When CGeO6Si (P2) is calculated with DFT (r2SCAN) (remark: doubtful: it includes the strain energy of another functional's geometry), the energy of mixing ΔE_mix (reference states: Si2GeO6 and GeC2O6, both in space group C222) is -26.79 meV per atom.